Calculations on Nd5Bi3 (P63/mcm) with r2SCAN+rVV10 yield a density of 8.85 g/cm³, an energy relative to competing phases of -23 meV atom⁻¹ and an electronic density of states at the Fermi level N(E$_{F}$) of 0.81 per eV per atom.